Computed values

Q: What does r²SCAN+U give for Zn$_3$VO$_5$ (space group Pca2$_1$, #29)?
A: The mass density is 5.35 g/cm3 and the ΔE vs. competing phases is 22 meV per atom.

Task: estimate the r²SCAN+rVV10 result for Ba$_2$WS$_5$ (space group Pnma, #62).
Answer: mass density 4.81 g/cm3, ΔE vs. competing phases 37 meV per atom and atomization energy per atom 5.08 eV atom⁻¹